Calculated properties

| compound | space group | system | method | remark | result |
|---|---|---|---|---|---|
| nickel monosilicide | #62 | indium diffusing interstitially, axes b < a < c | r2SCAN meta-GGA | not checked against measurements | migration barrier Em (∥ [010]) 1.78 eV; migration energy for three-dimensional diffusion 2.37 eV; formation energy of the highest transition state for In migration, referenced to bulk In 5.62 eV |
| diffusion of the Sc self-interstitial along the coincidence interface of Al3Sc(111) with N-terminated TiN(111) | - | matched at 1:4 surface cells, rotated by 0°, TiN strained by -3.4% and -3.4% | DFT (PBEsol) | the same calculation in r2SCAN missed its lab check; an idealized interface; the defect's lowest form includes an antisite, and might come apart; a path might leave an antisite behind | [10-1] migration barrier 2.48 eV; [-12-1] migration barrier 2.48 eV; lowest-direction migration energy relative to bulk 1.67 eV; migration barrier in the easiest direction minus the bulk's, plus the segregation energy -0.28 eV |
| V_Ca at the Ca/Si-terminated R-3m CaSi2(10-11) surface | - | ideal cut, lowest-energy termination | DFT (PBEsol) | the same calculation in r2SCAN missed its lab check on pure metals' adatoms; a lower path may exist; this ideal face wouldn't be stable in equilibrium | barrier height for migration crosswise to [010] 2.22 eV; diffusion activation energy normal to [010], including the defect formation energy, for the stoichiometric crystal at 300 °C 2.45 eV |
| diffusion of the Ni self-interstitial along the coincidence interface of NiAl(110) with bcc Ta(110) | - | matched at 2:3 surface cells, rotated by 0°, Ta strained by 0.1% and 0.1% | RPBE | the same calculation in r2SCAN missed its lab check; an idealized interface | [001] migration barrier 0.42 eV |